Computed values

Within r2SCAN, Ba6CaNi2W3O18 [P-3m1] is found to have an energy of formation of -2.76 eV/atom. Within RPBE, the (11-22) surface of Zr3Ta6C8 [P-31m] is found to have an adsorption energy of N by RPBE of -1.49 eV. A V_O× center in LiMg2NiO4 [C2/m] was studied in r2SCAN+U, where its change of the net moment by a vacancy equals 2 μB. Within rev-vdW-DF2, (AsF5)15(PF5) [P-6m2] is found to have a volume of 15.1 Å³/atom. Y2SiBr2 [P-3m1] was studied in r2SCAN+D4, where its bulk modulus equals 25 GPa. Within r2SCAN, Zn2AuInS4 [R-3m] is found to have a density of 5.49 g/cm³, an energy above competing phases of -1 meV/atom and a cohesive energy of 3.33 eV/atom. LiGaO2 [P-3m1] was studied in r2SCAN+rVV10, where its density equals 4.77 g/cm³ and its cohesive energy equals 4.56 eV/atom. Experimentally, LiGaO2 (orthorhombic, class 2mm, Pna21) has a density of 4.19 g/cm³. Co2Ni5Ga4Sb4 [R3m] was studied in r2SCAN+rVV10, where its shear modulus equals 69 GPa and its Young's modulus equals 177 GPa.